{"formula": "4H-SiC", "case": "B interstitial, 4H polytype, charge +1, atom: B with 3 C at 1.74 Å and 6 Si at 2.21 to 2.27 Å, part of the defect", "xc": "r2SCAN ΔSCF", "remark": "such values missed their lab check, which had only other elements", "core-level B 1s binding-energy shift (relative to B on Si's site at charge -1) [eV]": 1.59, "initial-state part of the B 1s shift (relative to B on Si's site at charge -1) [eV]": 1.84, "final-state (screening) part of the B 1s shift (relative to B on Si's site at charge -1) [eV]": -0.25}
{"formula": "aqueous Si(OH)3-CH(SiH3)2 + F⁻ reaction (Si-C cleavage, SiC or SiCO cluster model)", "case": "explicit solvation by 3 further H2O, 1 mol dm⁻³ etchant, by an associative mechanism", "xc": "LC-ωPBE-D3(BJ)/SMD//B3LYP-D4", "remark": "this method missed its lab check", "Gibbs energy barrier at 25 °C (largest rise from the reactants or any minimum reached first) [kJ/mol]": 126.4, "log10 of the Eyring rate per bond in s⁻¹ (25 °C, 1 mol/L of etchant)": -9.3}